compound & space group & functional & result \\
\hline
Cs2HgSiTe4 & P-1 & r²SCAN+rVV10 & volume per atom 40.6 A^3/atom \\
TiNb2B6 & P6/mmm & r2SCAN meta-GGA & ρ_calc 6.13 g/cc; energy above the convex hull of competing phases 1 meV per atom; DOS at EF 0.26 per eV per atom \\
Sc3MoN4 & P2/c & HSE06 hybrid DFT & theoretical lowest direct bandgap 1.43 eV \\
Ba3Ca4H12Cl2 & P-6 & r2SCAN meta-GGA & volume per atom 16.1 A^3/atom \\
Sr6RhCu5As6 & P-62m & HSE06 hybrid DFT & theoretical bandgap energy 0.00 eV \\
Y2Cu2O2(OH)SeS & P-3m1 & r²SCAN+D4 & E_f -2.08 eV per atom \\
Ca2Ag2Bi2Ge2(OH)2S7 & P21/m & DD-r²SCANH with spin-orbit coupling & theoretical bandgap energy 0.94 eV \\
KAgIn2O4 & P-3m1 & HSE06 hybrid DFT & theoretical bandgap energy 2.21 eV \\
V17S32 & P1 & HSE06 hybrid DFT & theoretical bandgap energy 0.60 eV \\
MnHf4N5 & I4/m & r2SCAN meta-GGA & E_f -1.68 eV per atom \\
Zr8N5 (201) & P-4m2 & r2SCAN meta-GGA & surface energy per unit area 2.01 J/m² \\
TiSi5O12 & C2 & r2SCAN meta-GGA & net magnetization 0.00 μB per atom \\
wurtzite-derived Mg2SbN3 & - & the study of doping limits (r²SCAN, against HSE06's band edges) & p-type doping limit above the VBM 0.89 eV; n-type Fermi-level pinning position below the conduction band edge -0.63 eV; lesser of the p-type doping limit above EV and the n-type doping limit below EC -0.63 eV \\
SnMoO4F2 & P-1 & r²SCAN+rVV10 & volume per atom 12.4 A^3/atom \\
TlSe2 & I4/mcm & r2SCAN meta-GGA & ρ_calc 7.14 g/cc; crystal binding energy relative to isolated atoms 2.59 eV per atom; DOS at EF 0.807 per eV per atom \\
KTl3In4Te8 & P422 & the study of doping limits (r²SCAN+rVV10, against HSE06's band edges) & p-type doping limit above the VBM 0.00 eV; n-type Fermi-level pinning position below the conduction band edge -0.18 eV \\